cubic Y$_2$O$_3$, Ca incorporated on the Y sublattice, Wyckoff 8a site, 6-fold coordinated by O, mean neighbour distance 2.28 Å by DD-RSH-CAM (remark: a lower state may be missing; this method missed its lab check on levels) → ZPL position for electron capture by a center of charge 0 5.18 eV, reorganisation energy λ for electron capture by a centre of charge 0 1.41 eV, mean phonon energy of the q → q − 1 electron-capture transition with q = 0 48 meV, Huang–Rhys factor (lower bound) for electron capture in the 0 charge state 29.2, classical activation energy for non-radiative electron capture by a centre of charge 0 2.52 eV, peak emission energy E$_{em}$ for electron capture at charge 0 (if radiative) 3.77 eV
isolated system of one neutral selenium atom and one neutral yttrium atom, head-on approach along the lowest potential curve found, at the stated c.m. energy by scalar-relativistic Hartree-Fock (remark: not checked against measurements) → classical turning point at 1 eV 1.945 Å, classical turning point at 3 eV 1.868 Å, classical turning point at 10 eV 1.696 Å, classical turning point at 30 eV 1.453 Å, classical turning point at 100 eV 1.140 Å, classical turning point at 300 eV 0.867 Å
regular Al-O bond near the a-Al$_2$O$_3$/a-In$_3$GaZn$_2$O$_8$ interface, 0.0 Å into the amorphous Al2O3 from interface 1, total charge 0, reaction: among the atoms of Al-O + H2, a step that breaks In-O, In-O, Zn-O, O-Al, O-Al, Al-O and H-H and forms Ga-H, Ga-O, In-H, Zn-O, Zn-O, O-Al, O-H and Al-O by RPBE (remark: one path at one site in one model; may include a change elsewhere in the stack; not checked against measurements) → formation energy of the initial state from the neutral site and gas-phase H$_2$ 1.13 eV, energy of the final state with respect to the neutral site plus free H$_2$ 1.30 eV
a-InGaZnO (In:Ga:Zn = 1:4:1), Ga atom (neighbours O at 1.93, 1.97, 1.98, 2.02 and 2.34 Å; H at 1.62 Å; nearest metal Ga at 2.83 Å; 1.62 Å from the defect) at interstitial H (charge -1; as H on metal; nearest metals Ga at 1.6 Å, Ga at 2.2 Å, Ga at 3.2 Å, Ga at 3.3 Å and In at 3.4 Å) by r2SCAN (remark: not checked against measurements; a learned potential made the glass; usually not the lowest form at this charge; includes a lasting rearrangement of the glass; without the cell's charged background, about 0.2 eV higher per unit of positive charge; with the core hole its sign may differ) → initial-state Ga 1s core-level shift (CLS) from the mean Ga binding energy in the defect-free film -0.50 eV, change in the atom's initial-state Ga 1s binding energy on introducing the defect -0.27 eV
gaseous Pt(PF3), name: (trifluorophosphine)platinum by CCSD(T)//ωB97X-D3(BJ) (remark: not checked against measurements) → vertical ionisation energy (VIE) 9.20 eV, adiabatic IP 8.85 eV, vertical electron affinity 1.14 eV, electron affinity (adiabatic) 1.30 eV, VDE (anion) 1.52 eV
surface-hydroxylated m-ZrO$_2$($\bar{1}$11) (4.5 OH_br/nm²), C atom (in C7H11HfN; bonded to H, 2 C and Hf; one of 5 alike) of the adsorbed product of the step O-H* + O-Hf(C5H5)(NMe2)2* → (O)2Hf(C5H5)(NMe2)* + HNMe2 (earlier: HfCp(NMe2)3 binds at O-H and loses NMe2 as HNMe2), θ = 0.75 nm⁻² by PBEsol ΔSCF on r2SCAN+rVV10 geometries (remark: its lab check passed, but had no case like this; the product may have lower forms) → C 1s XPS binding energy referred to the vacuum level of the surface before adsorption and calibrated to a single measured peak 289.54 eV
Si (Fd-3m), interstitial He at the coherent twin boundary on (111), charge 0 by HSE06 on r2SCAN geometries (VASP) (remark: not checked against measurements) → ΔE$_{seg}$, most favourable site in the fault, negative values favouring segregation -0.329 eV
Y,Si-codoped m-ZrO$_2$ (P21/c), 6.25% Y and 3.12% Si per cation site, compensating V_O on 1.56% of O sites, zero stress, one Zr$_{29}$Y$_2$SiO$_{63}$ special quasirandom structure (SQS) by LDA (remark: not checked against measurements) → mean electronic dielectric constant 5.12